KHfO2F (space group P4/mmm) by HSEsol -> enthalpy of formation -3.2 eV per atom
Ba2La2Cu4O9 (space group P4mm) by DFT-r2SCAN -> magnetization M 0.0 μB/atom
CaMn3Si4O12 (space group Im-3) by r²SCAN+U -> bulk modulus 257 GPa
Ca2AlNbO6 (space group P21/c) by DFT-HSE06 -> magnetization M 0.0 μB/atom
InWO3F3 (space group R3) by r²SCAN+rVV10 -> mass density 6.13 g/cc, energy above the lowest-energy combination of other phases 24 meV/atom, cohesive energy Ec 5.34 eV per atom
BaSrPdO3 (space group Imm2) by DFT-r2SCAN -> average volume per atom 16 Å^3/atom
Ba3In2O5Cl2 (space group I4/mmm) by DFT-PBE -> enthalpy of formation -2.2 eV per atom
TaVCoB5 (space group Cmcm) by DFT-r2SCAN -> mass density 8.60 g/cc, energy above the lowest-energy combination of other phases 31 meV/atom, cohesive energy Ec 6.66 eV per atom, density of states at the Fermi level 0.33 per eV per atom